Simulation summary

DFT-HSE06 predicts that the (010) orthorhombic HfO4Sn surface (Cmmm, no. 65) (outermost layer O, subsurface HfSnO2, from the bulk band edges) has an ionisation energy of 9.14 eV.
DFT-HSE06 gives the (11-1) monoclinic BaF6Ge2 surface (C2/c, no. 15) (outermost layer F, subsurface F (out of GeF), Ge (out of GeF) and F, from the bulk band edges) an ionisation energy of 7.18 eV.